Simulation summary

r2SCAN+rVV10 run on HfCp(NMe2)3 adsorbed on a free monolayer of h-BN, not dissociated, surface concentration 0.74E14 cm-2 finished: shortest nonbonded distance from adsorbate H to surface B = 2.64 Å, largest change in Hf-C bond length on adsorption = -0.054 Å, largest change in Hf-N bond length on adsorption = 0.025 Å, largest change in C-H bond length on adsorption = 0.015 Å